First-principles data

rev-vdW-DF2 run on RhCl(CO)2 adsorbed on Al/Rh-terminated RhAl(110) (remark: some starts fell apart, so it may be short-lived) finished: shortest adsorbate-to-substrate Rh–Al bond distance = 2.37 Å, shortest Rh-Rh bond length at the adsorbate/surface interface = 2.80 Å, shortest adsorbate-to-substrate C–Rh bond distance = 1.99 Å, shortest adsorbate-to-substrate Cl–Al bond distance = 2.56 Å, shortest adsorbate-to-substrate Cl–Rh bond distance = 2.58 Å, length of the longest Rh-C bond within the adsorbed species = 2.02 Å